* Tl3Tb2SbSe6 (space group C2/m): r2SCAN+rVV10 electron effective mass me* at 3° to [10−1] 0.12 m0, electron effective mass me* at 3° to [101] 0.40 m0, electron effective mass along b 0.46 m0
* BaMgHgF6 (space group Imma): DFT-r2SCAN electron effective mass along b 0.62 m0, effective mass of electrons along the crystallographic a axis 0.70 m0, me*[001] 0.77 m0
* Ba6Mo3O14 (space group P3): r2SCAN+U electron mass m* in the basal (ab) plane 6.9 m0, me*[001] 7.4 m0
* Y3GaS6 (space group Cmc2_1): DFT-r2SCAN effective mass of electrons along the crystallographic a axis 0.62 m0, electron effective mass along b 1.1 m0, me*[001] 1.1 m0
* Ba4TiP4 (space group P4_2/nmc): r2SCAN+rVV10 electron mass m* in the basal (ab) plane 0.76 m0, me*[001] 0.60 m0
* KLiAgCl3 (space group P2_1/m): r2SCAN+rVV10 electron effective mass along b 0.47 m0, electron eff. mass (16° off the (100) normal) 0.65 m0, conduction-band effective mass at 16° from the c axis 0.67 m0
* C10H8Br2HgN2S2 (space group C2/c): r2SCAN+rVV10 electron m* at 10° relative to the a axis 3.0 m0, electron effective mass me* at 10° from the (001) normal 4.5 m0, electron effective mass along b 5.6 m0
* ZrVI6 (space group P-31m): r2SCAN+U+rVV10 electron mass m* in the basal (ab) plane 14 m0, me*[001] 0.95 m0
* Cu2SiO3 (space group Cmc2_1): DFT-r2SCAN effective mass of electrons along the crystallographic a axis 0.54 m0, electron effective mass along b 0.75 m0, me*[001] 1.4 m0
* Cs2CaGeI6 (space group P4/mmm): r2SCAN+rVV10 electron mass m* in the basal (ab) plane 0.14 m0, me*[001] 5.8 m0
* ordered Ba0.5Ca0.5I2 (space group P2/m): r2SCAN+rVV10 electron effective mass along b 0.55 m0, me*[001] 0.56 m0, effective mass of electrons along the crystallographic a axis 1.5 m0
* C12H8N4O14Pr2 (space group C2/c): r2SCAN+rVV10 conduction-band effective mass at 6° from the c axis 7.2 m0, electron effective mass along b 12 m0, electron eff. mass (6° off the (100) normal) 22 m0